Simulation summary

According to r2SCAN+rVV10, Br2 Cl6 Na1 (C2/c) has an absolute value of the nuclear quadrupole coupling constant of bromine of 826 MHz and a maximum bromine nuclear quadrupole resonance (NQR) frequency of 422 MHz.

According to r2SCAN+rVV10, Mg4 Mn1 Te5 (I-4) has an absolute value of the nuclear quadrupole coupling constant of manganese of 0.334 MHz and a maximum manganese nuclear quadrupole resonance (NQR) frequency of 0.100 MHz.

At the r2SCAN+rVV10 level, Cl8 Cs1 Ga2 K1 (R-3) shows an absolute value of the nuclear quadrupole coupling constant of potassium of 0.034 MHz, a maximum potassium nuclear quadrupole resonance (NQR) frequency of 0.017 MHz, an electric field gradient Vzz at Ga of -0.40 ×10²¹ V/m², an EFG asymmetry parameter η at the Ga site of 0.00, an absolute value of the nuclear quadrupole coupling constant of gallium of 1.67 MHz and a maximum gallium nuclear quadrupole resonance (NQR) frequency of 0.837 MHz.

According to r2SCAN, B4 Ta1 Ti2 (Immm) has an absolute value of the nuclear quadrupole coupling constant of tantalum of 927 MHz and a maximum tantalum nuclear quadrupole resonance (NQR) frequency of 197 MHz.

At the r2SCAN level, Cu6 In1 Zn1 (P-6m2) shows an absolute value of the nuclear quadrupole coupling constant of indium of 21.6 MHz and a maximum indium nuclear quadrupole resonance (NQR) frequency of 3.61 MHz.

According to r2SCAN, Ni1 Pd2 Sc4 Zn1 (R-3m) has an absolute value of the nuclear quadrupole coupling constant of palladium of 3.02 MHz, a maximum palladium nuclear quadrupole resonance (NQR) frequency of 0.906 MHz, an electric field gradient Vzz at Zn of -0.92 ×10²¹ V/m², an EFG asymmetry parameter η at the Zn site of 0.00, an absolute value of the nuclear quadrupole coupling constant of zinc of 2.72 MHz and a maximum zinc nuclear quadrupole resonance (NQR) frequency of 0.816 MHz.

According to r2SCAN, ordered LaIn0.5Al0.5 (Imm2) has an absolute value of the nuclear quadrupole coupling constant of aluminum of 5.50 MHz and a maximum aluminum nuclear quadrupole resonance (NQR) frequency of 1.65 MHz.

At the r2SCAN level, Hf2AlN MAX phase shows an absolute value of the nuclear quadrupole coupling constant of aluminum of 15.9 MHz, a maximum aluminum nuclear quadrupole resonance (NQR) frequency of 4.77 MHz, an electric field gradient Vzz at N of -0.17 ×10²¹ V/m², an EFG asymmetry parameter η at the N site of 0.00, an absolute value of the nuclear quadrupole coupling constant of nitrogen of 0.083 MHz and a maximum nitrogen nuclear quadrupole resonance (NQR) frequency of 0.062 MHz.

At the r2SCAN level, Cu3 Sn4 Sr2 Zn1 (P-4m2) shows an absolute value of the nuclear quadrupole coupling constant of zinc of 5.54 MHz and a maximum zinc nuclear quadrupole resonance (NQR) frequency of 1.66 MHz.

According to r2SCAN, NbCu3Zn2 (P4/mmm) has an absolute value of the nuclear quadrupole coupling constant of zinc of 1.18 MHz and a maximum zinc nuclear quadrupole resonance (NQR) frequency of 0.355 MHz.

At the r2SCAN level, Nb4 Si3 Ta1 (I4/mcm) shows an absolute value of the nuclear quadrupole coupling constant of niobium of 6.19 MHz and a maximum niobium nuclear quadrupole resonance (NQR) frequency of 1.03 MHz.

According to r2SCAN, Al1 Be1 Ga1 Se4 (I-4) has an absolute value of the nuclear quadrupole coupling constant of gallium of 4.91 MHz, a maximum gallium nuclear quadrupole resonance (NQR) frequency of 2.46 MHz, an electric field gradient Vzz at Al of 0.60 ×10²¹ V/m², an EFG asymmetry parameter η at the Al site of 0.00, an absolute value of the nuclear quadrupole coupling constant of aluminum of 2.13 MHz and a maximum aluminum nuclear quadrupole resonance (NQR) frequency of 0.639 MHz.

According to r2SCAN, B1 Mn11 Sc1 (P1) has an absolute value of the nuclear quadrupole coupling constant of boron of 0.938 MHz and a maximum boron nuclear quadrupole resonance (NQR) frequency of 0.498 MHz.

At the r2SCAN+rVV10 level, CsKSiTe2Se (C2/m) shows an absolute value of the nuclear quadrupole coupling constant of potassium of 1.57 MHz, a maximum potassium nuclear quadrupole resonance (NQR) frequency of 0.794 MHz, an electric field gradient Vzz at Si of -2.99 ×10²¹ V/m², an EFG asymmetry parameter η at the Si site of 0.67, an electric field gradient Vzz at Se of 30.8 ×10²¹ V/m² and an EFG asymmetry parameter η at the Se site of 0.21.

At the r2SCAN+U level, Co1 Mg1 Mn3 O8 (C2/m) shows an absolute value of the nuclear quadrupole coupling constant of cobalt of 26.8 MHz and a maximum cobalt nuclear quadrupole resonance (NQR) frequency of 5.68 MHz.

At the r2SCAN level, La2CoNi (P21/m) shows an absolute value of the nuclear quadrupole coupling constant of nickel of 9.88 MHz and a maximum nickel nuclear quadrupole resonance (NQR) frequency of 5.44 MHz.

According to r2SCAN+U, Al1 O6 Sr2 W1 (I4/mmm) has an absolute value of the nuclear quadrupole coupling constant of aluminum of 1.71 MHz, a maximum aluminum nuclear quadrupole resonance (NQR) frequency of 0.514 MHz, an electric field gradient Vzz at W of 7.59 ×10²¹ V/m² and an EFG asymmetry parameter η at the W site of 0.00.

At the r2SCAN level, TaMn2 (Fd-3m) shows an absolute value of the nuclear quadrupole coupling constant of manganese of 12.1 MHz and a maximum manganese nuclear quadrupole resonance (NQR) frequency of 3.55 MHz.

At the r2SCAN level, Ca2ScTaN4 (P2/m) shows an absolute value of the nuclear quadrupole coupling constant of tantalum of 1648 MHz and a maximum tantalum nuclear quadrupole resonance (NQR) frequency of 351 MHz.

According to r2SCAN, Al2 Nb1 Ru3 (P4/mmm) has an absolute value of the nuclear quadrupole coupling constant of aluminum of 1.31 MHz and a maximum aluminum nuclear quadrupole resonance (NQR) frequency of 0.394 MHz.

According to r2SCAN, Al3 La2 Mg1 Zn4 (P-4m2) has an absolute value of the nuclear quadrupole coupling constant of magnesium of 3.49 MHz and a maximum magnesium nuclear quadrupole resonance (NQR) frequency of 1.05 MHz.

At the r2SCAN level, La3 Pd1 Zn1 (C2/m) shows an absolute value of the nuclear quadrupole coupling constant of zinc of 3.50 MHz and a maximum zinc nuclear quadrupole resonance (NQR) frequency of 0.952 MHz.

At the r2SCAN level, Sr2InAlO5 (Cmc21) shows an absolute value of the nuclear quadrupole coupling constant of aluminum of 8.31 MHz and a maximum aluminum nuclear quadrupole resonance (NQR) frequency of 2.41 MHz.

According to r2SCAN+U, Lu1 Ni1 O3 Rb1 (Cmcm) has an absolute value of the nuclear quadrupole coupling constant of lutetium of 1498 MHz, a maximum lutetium nuclear quadrupole resonance (NQR) frequency of 297 MHz, an electric field gradient Vzz at Ni of -15.0 ×10²¹ V/m², an EFG asymmetry parameter η at the Ni site of 0.22, an absolute value of the nuclear quadrupole coupling constant of nickel of 58.7 MHz and a maximum nickel nuclear quadrupole resonance (NQR) frequency of 29.6 MHz.